Relaxed structures from a DFT study of B on Ga's site at the perfect screw dislocation in GaAs (F-43m)

They can include metastable forms and reference structures, such as a clean host or a free molecule. Learned potentials proposed many of the starting structures, and made any amorphous part.

The defect in the dipole's cell (As288BGa287, charge +1, net moment 1 μB), relaxed in r2SCAN:
576
Lattice="21.2493 -19.6576 2.0034 20.655 19.6576 -2.0062 0 0 16.0337" pbc="T T T"
Ga 30.108 10.226 -0.966
Ga 13.835 6.894 -0.674
As 13.838 9.35 -0.745
As 27.783 9.442 -0.735
As 25.458 6.196 -0.553
Ga 16.152 10.182 -0.597
Ga 23.121 10.263 -0.562
As 16.15 12.638 -0.562
Ga 25.432 13.554 -0.589
As 18.508 6.126 -0.501
Ga 20.816 6.969 -0.483
As 20.808 9.423 -0.526
As 23.114 12.718 -0.504
Ga 18.46 13.477 -0.474
Ga 18.537 3.675 -0.353
As 18.435 15.93 -0.326
Ga 20.737 16.784 -0.295
Ga 16.432 0.381 -0.037
Ga 23.264 0.444 -0.033
Ga 40.726 0.401 0.03
As 20.657 19.232 -0.027
Ga 5.791 0.48 0.115
As 25.701 -3.652 0.395
Ga 14.126 -2.957 0.387
As 5.689 2.92 0.388
Ga 35.985 3.605 0.428
Ga 28.027 -2.853 0.484
As 33.659 2.73 0.586
Ga 8.004 3.694 0.624
As 11.856 -3.887 0.697
As 8.009 6.161 0.737
As 30.397 -6.947 0.841
Ga 11.814 -6.302 0.776
Ga 31.288 6.927 0.91
As 10.333 9.404 0.985
As 31.289 9.387 0.984
As 9.462 -6.977 1.123
Ga 10.328 6.94 1.065
Ga 32.7 -6.132 1.189
As 28.966 6.148 1.243
Ga 12.659 10.189 1.208
As 32.668 -3.634 1.27
As 12.727 2.784 1.334
Ga 26.616 10.274 1.3
Ga 28.923 3.694 1.359
As 15.015 6.094 1.376
As 17.321 9.382 1.425
As 24.294 9.456 1.427
As 26.618 12.735 1.368
Ga 14.975 13.459 1.423
Ga 7.043 -2.771 1.53
Ga 15.029 3.636 1.525
As 21.985 6.159 1.532
Ga 17.328 6.926 1.478
Ga 24.292 7.003 1.462
Ga 19.633 10.22 1.477
As 19.623 12.674 1.525
Ga 21.933 13.515 1.524
As 4.742 -3.644 1.587
Ga 35.011 -2.916 1.576
As 26.614 2.934 1.586
As 10.716 -0.571 1.665
As 19.709 2.851 1.688
Ga 22.006 3.707 1.675
As 21.899 15.967 1.68
As 34.844 -0.475 1.921
Ga 12.949 0.368 1.923
As 17.51 -0.454 2.032
As 24.434 -0.385 2.019
Ga 2.282 0.436 2.007
Ga 19.802 0.405 1.983
Ga 37.189 0.37 2.012
Ga 26.701 0.52 1.974
As 6.961 -0.336 2.098
As 20.006 -16.807 2.295
Ga 22.311 -15.955 2.311
As 22.217 -3.682 2.3
Ga 17.573 -2.906 2.282
Ga 24.523 -2.831 2.349
As 22.284 -13.5 2.448
As 19.929 -6.985 2.448
As 15.272 -3.757 2.409
As 37.159 2.811 2.389
Ga 4.535 3.729 2.41
Ga 17.626 -12.745 2.494
Ga 24.595 -12.665 2.522
As 17.62 -10.287 2.545
Ga 19.936 -9.443 2.497
Ga 15.28 -6.212 2.543
Ga 22.241 -6.138 2.455
As 15.304 -13.591 2.589
As 24.591 -10.205 2.552
As 26.902 -6.909 2.611
As 29.225 -3.643 2.616
Ga 10.614 -2.918 2.616
Ga 26.902 -9.367 2.685
As 9.177 3.011 2.725
Ga 12.964 -9.491 2.761
As 12.969 -7.04 2.776
Ga 29.229 -6.118 2.791
Ga 32.429 3.532 2.754
As 32.438 6.02 2.836
Ga 30.112 10.235 3.039
Ga 9.079 0.606 3.071
As 11.522 6.11 3.138
As 33.909 -7.01 3.19
Ga 8.29 -6.105 3.191
Ga 11.524 3.641 3.233
Ga 31.48 -2.851 3.3
As 30.096 2.668 3.293
Ga 13.837 6.923 3.335
Ga 27.788 6.979 3.276
As 13.828 9.387 3.26
As 27.788 9.439 3.267
As 8.317 -3.635 3.365
Ga 16.148 10.196 3.409
Ga 23.117 10.256 3.446
As 16.139 12.653 3.441
Ga 25.427 13.545 3.41
As 18.5 6.115 3.507
As 25.463 6.192 3.459
Ga 20.809 6.961 3.526
As 20.804 9.416 3.48
As 23.111 12.71 3.501
Ga 18.452 13.487 3.534
As 36.207 -3.743 3.56
Ga 3.546 -2.836 3.65
As 16.217 2.811 3.589
Ga 25.464 3.746 3.605
Ga 38.513 -2.903 3.691
B 29.899 0.647 3.663
As 23.174 2.887 3.699
Ga 18.526 3.66 3.655
As 18.422 15.942 3.68
Ga 20.725 16.791 3.715
As 38.437 -0.454 3.948
As 28.065 -0.239 3.948
As 3.388 -0.397 3.992
As 20.979 -0.424 4.004
Ga 16.269 0.372 3.974
Ga 23.258 0.44 3.979
Ga 40.736 0.402 4.002
As 20.635 19.24 3.989
As 13.941 -0.485 4.074
Ga 5.656 0.437 4.077
Ga 33.764 0.403 4.051
As 31.456 -0.469 4.198
As 23.481 -16.773 4.29
Ga 18.822 -15.999 4.329
As 18.741 -3.731 4.299
Ga 21.041 -2.874 4.271
Ga 18.759 -6.187 4.445
As 25.735 -3.599 4.412
Ga 14.08 -2.93 4.393
As 5.711 2.906 4.397
As 18.8 -13.542 4.476
As 25.762 -13.474 4.532
Ga 21.115 -12.695 4.46
As 21.11 -10.236 4.502
Ga 23.426 -9.39 4.54
As 16.449 -7.035 4.531
As 23.426 -6.926 4.483
Ga 28.058 -2.741 4.506
Ga 35.982 3.635 4.459
Ga 14.119 -12.808 4.644
Ga 16.446 -9.494 4.566
Ga 25.745 -6.075 4.574
Ga 28.076 -12.654 4.703
As 14.13 -10.346 4.712
As 28.077 -10.199 4.71
As 11.747 -3.669 4.682
As 33.669 2.801 4.669
Ga 7.999 3.832 4.684
Ga 11.76 -6.155 4.775
As 7.988 6.255 4.76
Ga 30.402 -9.419 4.938
As 30.409 -6.959 4.853
Ga 31.279 6.915 4.905
As 10.337 9.418 4.993
As 31.287 9.379 4.982
As 9.452 -6.958 5.136
Ga 10.333 6.957 5.071
Ga 32.748 -6.233 5.172
As 32.768 -3.8 5.231
As 28.97 6.111 5.228
Ga 12.659 10.203 5.237
Ga 26.606 10.276 5.295
As 12.721 2.733 5.371
Ga 28.953 3.639 5.36
As 15.009 6.077 5.378
As 17.319 9.38 5.427
As 24.289 9.451 5.434
As 26.603 12.73 5.373
Ga 14.975 13.458 5.441
Ga 7.062 -2.813 5.503
Ga 15.026 3.611 5.539
As 21.982 6.158 5.538
Ga 17.323 6.92 5.485
Ga 24.29 6.998 5.47
Ga 19.633 10.22 5.482
As 19.626 12.677 5.527
Ga 21.938 13.521 5.527
As 4.747 -3.659 5.586
Ga 35.056 -2.928 5.574
As 26.629 2.919 5.613
Ga 9.043 0.553 5.677
As 19.707 2.851 5.692
Ga 22.004 3.707 5.68
As 21.909 15.976 5.679
As 35.055 -0.484 5.912
Ga 26.743 0.489 5.926
As 17.508 -0.461 5.976
As 6.834 -0.393 6.028
As 24.448 -0.384 6.002
Ga 2.277 0.438 6.048
Ga 19.791 0.402 5.953
Ga 37.323 0.373 5.999
Ga 12.854 0.327 6.136
As 20.002 -16.809 6.296
Ga 22.307 -15.961 6.311
As 22.213 -3.683 6.311
Ga 17.564 -2.91 6.274
As 15.265 -3.765 6.387
Ga 24.515 -2.827 6.355
As 37.187 2.809 6.39
Ga 4.531 3.728 6.39
As 22.286 -13.505 6.452
Ga 17.628 -12.734 6.504
Ga 24.598 -12.663 6.529
Ga 19.936 -9.438 6.506
As 19.929 -6.982 6.459
Ga 15.277 -6.22 6.535
Ga 22.241 -6.139 6.463
As 15.311 -13.571 6.615
As 17.622 -10.279 6.558
As 24.59 -10.207 6.558
As 26.904 -6.923 6.615
As 29.245 -3.645 6.618
Ga 12.958 -9.495 6.731
Ga 26.908 -9.385 6.685
As 12.96 -7.038 6.72
As 9.171 2.867 6.657
Ga 29.223 -6.11 6.788
Ga 10.612 -3.019 6.828
Ga 32.415 3.647 6.809
As 32.458 6.108 6.858
As 31.659 -0.558 7.04
Ga 30.107 10.226 7.04
As 10.7 -0.593 7.087
As 11.507 6.103 7.14
As 33.903 -6.995 7.239
Ga 8.269 -6.113 7.208
Ga 31.577 -2.972 7.171
Ga 11.48 3.639 7.207
Ga 27.776 6.997 7.244
Ga 13.835 6.897 7.337
As 13.837 9.354 7.26
As 27.78 9.447 7.254
As 8.274 -3.656 7.403
As 30.116 2.851 7.36
Ga 16.151 10.184 7.417
As 16.148 12.64 7.447
Ga 25.43 13.556 7.42
As 18.507 6.127 7.514
As 25.463 6.183 7.461
Ga 20.815 6.969 7.533
As 20.807 9.424 7.489
Ga 23.12 10.265 7.451
As 23.112 12.721 7.51
Ga 18.459 13.479 7.541
As 36.208 -3.746 7.585
Ga 3.56 -2.826 7.649
As 16.24 2.818 7.604
Ga 25.47 3.733 7.625
Ga 38.51 -2.904 7.711
As 23.171 2.889 7.705
Ga 18.536 3.674 7.661
As 18.436 15.933 7.685
Ga 20.737 16.786 7.719
Ga 33.789 0.328 7.913
As 38.437 -0.456 7.991
As 3.485 -0.383 8.003
As 20.943 -0.418 8.001
As 27.796 -0.387 8.01
Ga 16.433 0.381 7.975
Ga 23.236 0.442 7.958
Ga 40.724 0.402 8.028
As 20.654 19.235 7.979
As 14.192 -0.506 8.06
Ga 5.789 0.481 8.13
As 23.474 -16.769 8.299
Ga 18.833 -15.992 8.337
As 18.726 -3.72 8.303
Ga 21.027 -2.867 8.274
As 25.698 -3.66 8.416
Ga 14.126 -2.957 8.401
Ga 30.004 0.544 8.401
As 5.688 2.92 8.403
Ga 35.983 3.619 8.449
As 18.806 -13.54 8.48
As 25.764 -13.473 8.542
Ga 21.117 -12.699 8.464
As 21.107 -10.244 8.508
Ga 23.42 -9.405 8.548
As 16.442 -7.015 8.54
As 23.41 -6.95 8.49
Ga 18.754 -6.175 8.451
Ga 28.006 -2.81 8.503
Ga 16.448 -9.471 8.576
Ga 25.723 -6.114 8.579
As 33.679 2.745 8.631
Ga 8.004 3.693 8.64
Ga 14.131 -12.746 8.658
Ga 28.071 -12.634 8.746
As 14.125 -10.284 8.722
As 28.076 -10.183 8.734
As 11.857 -3.886 8.711
Ga 11.813 -6.302 8.789
As 8.008 6.16 8.753
Ga 30.408 -9.412 8.95
As 30.407 -6.945 8.859
Ga 31.286 6.968 8.921
As 10.334 9.399 9.001
As 31.294 9.421 8.999
As 9.462 -6.976 9.134
Ga 10.328 6.936 9.082
Ga 32.72 -6.158 9.209
As 28.942 6.261 9.237
Ga 12.666 10.167 9.225
As 32.72 -3.681 9.289
Ga 28.949 3.842 9.313
Ga 26.614 10.282 9.299
As 12.728 2.784 9.351
As 15.014 6.097 9.39
As 17.32 9.383 9.441
As 24.294 9.459 9.438
As 26.618 12.741 9.375
Ga 14.982 13.445 9.443
Ga 7.042 -2.77 9.545
Ga 15.029 3.637 9.54
As 21.987 6.16 9.545
Ga 17.328 6.927 9.494
Ga 24.295 7.006 9.469
Ga 19.633 10.221 9.493
As 19.622 12.676 9.542
Ga 21.932 13.517 9.54
As 4.74 -3.642 9.601
Ga 35.045 -2.929 9.594
As 26.664 2.914 9.611
As 10.717 -0.57 9.68
As 19.707 2.853 9.704
Ga 22.004 3.706 9.688
As 21.896 15.969 9.697
As 34.948 -0.481 9.918
Ga 12.952 0.368 9.939
Ga 26.607 0.45 9.945
As 17.509 -0.451 10.047
As 24.345 -0.395 10.019
Ga 2.281 0.436 10.02
Ga 19.799 0.407 9.994
Ga 37.257 0.379 10.017
As 6.958 -0.335 10.114
As 20.009 -16.806 10.305
Ga 22.313 -15.954 10.324
As 22.197 -3.692 10.312
Ga 17.574 -2.902 10.297
As 15.274 -3.75 10.424
Ga 24.494 -2.837 10.351
As 37.185 2.819 10.395
Ga 4.534 3.727 10.426
As 22.284 -13.5 10.462
Ga 17.631 -12.739 10.509
Ga 24.596 -12.664 10.537
Ga 19.936 -9.443 10.511
As 19.923 -6.987 10.463
Ga 22.232 -6.145 10.467
As 15.315 -13.578 10.609
As 17.622 -10.282 10.561
As 24.592 -10.206 10.567
As 26.909 -6.908 10.626
Ga 15.284 -6.203 10.558
As 29.266 -3.627 10.63
Ga 10.616 -2.917 10.631
Ga 26.905 -9.366 10.7
As 9.176 3.01 10.742
Ga 32.487 3.663 10.745
Ga 12.97 -9.472 10.776
As 12.973 -7.024 10.791
Ga 29.237 -6.102 10.803
As 32.483 6.12 10.849
Ga 30.01 0.639 10.952
Ga 9.077 0.604 11.087
Ga 30.114 10.257 11.055
As 33.922 -7.04 11.209
Ga 8.292 -6.102 11.203
Ga 11.524 3.639 11.25
As 11.521 6.107 11.155
Ga 31.578 -2.942 11.333
As 30.135 3.042 11.276
Ga 27.765 7.044 11.277
As 13.829 9.38 11.285
As 27.781 9.487 11.283
As 8.318 -3.632 11.379
Ga 13.839 6.918 11.355
Ga 16.15 10.19 11.429
Ga 25.43 13.539 11.428
As 18.501 6.116 11.523
As 25.462 6.2 11.468
Ga 20.812 6.962 11.54
As 20.806 9.416 11.496
Ga 23.119 10.257 11.46
As 16.142 12.647 11.465
As 23.112 12.711 11.517
As 36.226 -3.758 11.581
As 16.217 2.814 11.606
Ga 25.473 3.748 11.581
Ga 18.454 13.484 11.555
Ga 38.527 -2.906 11.712
Ga 3.545 -2.838 11.667
As 23.178 2.896 11.712
Ga 18.525 3.661 11.671
As 18.424 15.94 11.706
Ga 20.727 16.791 11.737
As 27.914 -0.325 11.94
As 38.469 -0.455 11.967
As 3.384 -0.398 12.008
As 20.962 -0.421 12.027
Ga 16.274 0.375 11.993
Ga 23.231 0.45 11.993
Ga 33.96 0.378 12.037
Ga 40.759 0.403 12.022
As 20.637 19.239 12.018
As 13.946 -0.481 12.092
Ga 5.653 0.435 12.094
As 31.728 -0.578 12.219
As 23.48 -16.773 12.305
Ga 18.839 -15.993 12.342
As 18.741 -3.724 12.316
Ga 21.039 -2.871 12.288
As 25.692 -3.641 12.413
Ga 14.084 -2.925 12.411
As 5.709 2.904 12.415
As 18.807 -13.538 12.49
As 25.76 -13.476 12.548
Ga 21.119 -12.696 12.476
As 21.107 -10.239 12.517
As 16.457 -7.018 12.548
As 23.411 -6.942 12.496
Ga 18.765 -6.178 12.461
Ga 27.989 -2.771 12.466
Ga 36.017 3.645 12.461
Ga 16.463 -9.471 12.582
Ga 23.421 -9.401 12.555
Ga 25.725 -6.103 12.584
As 33.712 2.79 12.622
Ga 14.155 -12.751 12.656
Ga 28.074 -12.659 12.719
As 14.151 -10.303 12.729
As 28.074 -10.206 12.726
As 11.75 -3.66 12.699
Ga 7.997 3.829 12.701
Ga 11.764 -6.144 12.792
As 7.986 6.252 12.777
As 30.409 -6.973 12.867
Ga 31.294 6.959 12.914
Ga 30.4 -9.43 12.953
As 10.336 9.412 13.012
As 31.293 9.412 13.002
Ga 10.332 6.953 13.089
As 9.455 -6.941 13.154
Ga 32.762 -6.309 13.204
As 28.953 6.234 13.244
As 32.805 -3.891 13.269
Ga 28.916 3.804 13.299
Ga 12.661 10.186 13.269
Ga 26.607 10.277 13.33
As 12.721 2.734 13.39
As 15.01 6.076 13.399
As 17.321 9.377 13.447
As 26.604 12.73 13.4
Ga 7.063 -2.815 13.52
Ga 17.324 6.919 13.503
Ga 24.29 7.004 13.479
As 24.289 9.455 13.452
Ga 19.635 10.219 13.5
As 19.629 12.675 13.547
Ga 14.976 13.447 13.467
Ga 21.941 13.519 13.546
As 4.749 -3.663 13.603
Ga 35.076 -2.966 13.598
As 26.636 2.945 13.606
Ga 15.027 3.611 13.558
As 21.984 6.161 13.556
Ga 9.042 0.552 13.694
As 19.707 2.853 13.71
Ga 22.004 3.709 13.692
As 21.912 15.974 13.7
As 35.149 -0.51 13.939
Ga 26.699 0.504 13.884
As 17.512 -0.457 14.001
As 6.832 -0.394 14.044
As 24.425 -0.382 14.021
Ga 19.796 0.406 13.984
Ga 37.395 0.377 14.035
Ga 2.279 0.436 14.071
Ga 12.855 0.328 14.155
As 20.011 -16.808 14.313
Ga 22.314 -15.96 14.33
As 22.212 -3.68 14.328
Ga 17.569 -2.905 14.295
As 15.269 -3.758 14.407
Ga 24.515 -2.83 14.364
As 37.2 2.81 14.403
Ga 4.532 3.727 14.409
As 22.287 -13.505 14.47
Ga 17.641 -12.727 14.52
Ga 24.598 -12.666 14.547
Ga 19.942 -9.435 14.523
As 19.931 -6.979 14.477
Ga 22.242 -6.137 14.479
As 15.326 -13.56 14.624
As 17.628 -10.272 14.575
As 24.587 -10.211 14.575
As 26.895 -6.935 14.627
Ga 15.283 -6.211 14.554
As 29.207 -3.67 14.597
Ga 12.968 -9.474 14.749
Ga 26.904 -9.394 14.702
As 12.965 -7.023 14.739
As 31.716 -0.63 14.748
As 9.17 2.866 14.675
Ga 32.513 3.657 14.732
Ga 29.214 -6.133 14.799
Ga 10.613 -3.018 14.847
As 32.467 6.112 14.856
Ga 31.536 -3.054 15.143
As 10.699 -0.592 15.105
Ga 8.27 -6.111 15.23
Ga 11.479 3.639 15.225
As 11.506 6.102 15.158
As 33.906 -7.016 15.281
As 30.133 3.014 15.272
Ga 27.779 6.989 15.305
As 8.274 -3.655 15.422
Ga 29.815 0.658 15.404
As 36.205 -3.756 15.622
As 16.241 2.817 15.623
Ga 25.455 3.753 15.603
Ga 38.508 -2.907 15.737
Ga 3.563 -2.83 15.669
As 23.17 2.89 15.72
Ga 33.835 0.349 15.86
As 38.44 -0.461 16.045
As 3.487 -0.386 16.025
As 20.964 -0.414 16.033
As 27.788 -0.401 16.026
As 14.191 -0.506 16.08
As 23.474 -16.77 16.32
As 18.733 -3.717 16.324
Ga 21.037 -2.864 16.297
Ga 18.846 -15.987 16.355
As 18.81 -13.536 16.5
Ga 21.121 -12.696 16.483
As 21.109 -10.24 16.527
As 23.412 -6.945 16.507
Ga 18.758 -6.173 16.471
As 25.764 -13.474 16.561
Ga 16.453 -9.469 16.593
Ga 23.422 -9.402 16.565
As 16.446 -7.013 16.559
Ga 25.727 -6.113 16.592
Ga 14.143 -12.741 16.665
As 14.129 -10.281 16.737
Ga 28.071 -12.635 16.764
As 28.074 -10.183 16.753
Ga 30.406 -9.415 16.967
